DFT results

Formula	Symmetry	Theory	Result
CsBi(SO$_4$)$_2$	R$\bar{3}$	r2SCAN meta-GGA	electrons per atom (filled shells, Cs 5p) 6.0; band centre from the valence band top (filled shells, Cs 5p) -5.46 eV; electrons per atom (filled shells, Bi 6s) 1.9; band centre from the valence band top (filled shells, Bi 6s) -8.04 eV; electrons per atom (filled shells, Bi 6p) 1.1; band centre from the valence band top (filled shells, Bi 6p) -5.34 eV
CuSe$_2$	P6$_3$/mmc	r2SCAN meta-GGA	electrons per atom (filled shells, Cu 3d) 9.6; band centre from the Fermi level (filled shells, Cu 3d) -2.79 eV; electrons per atom (filled shells, Se 4p) 4.4; band centre from the Fermi level (filled shells, Se 4p) -3.78 eV
Cs3YAc2O6	C2/m	r2SCAN meta-GGA	electrons per atom (filled shells, Ac 5f) 0.5; band centre from the valence band top (filled shells, Ac 5f) -1.13 eV; electrons per atom (filled shells, O 2p) 5.0; band centre from the valence band top (filled shells, O 2p) -1.00 eV
CoCrRuO$_6$	P4$_2$nm	r2SCAN+U	electrons per atom (filled shells, Co 3d) 7.1; band centre from the Fermi level (filled shells, Co 3d) -2.97 eV; electrons per atom (filled shells, Cr 3d) 4.0; band centre from the Fermi level (filled shells, Cr 3d) -3.26 eV; electrons per atom (filled shells, Ru 4d) 5.7; band centre from the Fermi level (filled shells, Ru 4d) -4.04 eV
Li$_6$Mn$_5$Fe(BO$_3$)$_6$	Pm	r2SCAN+U	electrons per atom (filled shells, O 2p) 5.1; band centre from the valence band top (filled shells, O 2p) -4.39 eV
Y$_2$CrAlC	P4/mmm	r2SCAN meta-GGA	electrons per atom (filled shells, C 2p) 3.4; band centre from the Fermi level (filled shells, C 2p) -3.08 eV
Nb$_6$Cr$_5$Fe	Immm	r2SCAN meta-GGA	electrons per atom (filled shells, Nb 4d) 4.2; band centre from the Fermi level (filled shells, Nb 4d) -2.28 eV; electrons per atom (filled shells, Cr 3d) 5.1; band centre from the Fermi level (filled shells, Cr 3d) -1.61 eV; electrons per atom (filled shells, Fe 3d) 6.9; band centre from the Fermi level (filled shells, Fe 3d) -1.89 eV
Al$_2$O$_3$	Cmc2$_1$	r2SCAN meta-GGA	electrons per atom (filled shells, Al 3p) 0.7; band centre from the valence band top (filled shells, Al 3p) -3.39 eV; electrons per atom (filled shells, O 2p) 5.2; band centre from the valence band top (filled shells, O 2p) -2.62 eV
BeCdSi$_2$P$_4$	I$\bar{4}$	r2SCAN meta-GGA	electrons per atom (filled shells, Cd 4d) 9.9; band centre from the valence band top (filled shells, Cd 4d) -8.24 eV; electrons per atom (filled shells, Si 3p) 2.4; electrons per atom (filled shells, P 3p) 3.9; band centre from the valence band top (filled shells, P 3p) -3.00 eV
Cs2MgHg2Te4	C2/m	r2SCAN+rVV10	electrons per atom (filled shells, Te 5p) 5.1; band centre from the valence band top (filled shells, Te 5p) -1.79 eV
AgAlGeTe$_4$	I$\bar{4}$	r2SCAN+rVV10	electrons per atom (filled shells, Ag 4d) 9.9; band centre from the valence band top (filled shells, Ag 4d) -3.75 eV; electrons per atom (filled shells, Al 3p) 1.9; electrons per atom (filled shells, Ge 4s) 1.4; band centre from the valence band top (filled shells, Ge 4s) -9.29 eV; electrons per atom (filled shells, Ge 4p) 2.5
LaTiN$_2$	Pmmn	r2SCAN meta-GGA	electrons per atom (filled shells, N 2p) 4.0; band centre from the Fermi level (filled shells, N 2p) -4.07 eV